ytterbium tin tungsten oxide (YbSnWO6) [No. 99], at p = 9 GPa; PBEsol; cell volume per atom: 12.7 Å^3/atom